{"formula": "LiCrSe2", "case": "thin (11-20)-oriented layer, roughly 7 Å in thickness, corresponding to a {110} face of the cubic parent", "xc": "EV93", "work function [eV]": 4.17}
{"formula": "Pt3S2Se2Te2", "sg": "C2/m", "xc": "HSE", "remark": "doubtful: it includes the strain energy of another functional's geometry", "formation energy [eV per atom]": -0.43}
{"formula": "AsSeCl", "sg": "C2/m", "case": "sheet, 3 layers", "xc": "r2SCAN+D3(BJ)", "hole mass (harmonic mean over directions) [m_e]": 0.694}
{"formula": "Ga6Te2Se3S", "sg": "Cm", "case": "sheet, 2 layers", "xc": "r2SCAN+D3(BJ)", "remark": "doubtful", "ionization energy [eV]": 5.73}